DFT results

| crystal | space group | method | field gradient Vzz (Ti) [×10²¹ V/m²] | field gradient's asymmetry (Ti) | quadrupole coupling size (Ti) [MHz] | highest NQR line (Ti) [MHz] | field gradient Vzz (Mn) [×10²¹ V/m²] | field gradient's asymmetry (Mn) |
|---|---|---|---|---|---|---|---|---|
| TiMnGe | Pnma | r2SCAN | -1.31 | 0.20 | 7.80 | 1.66 | 1.86 | 0.61 |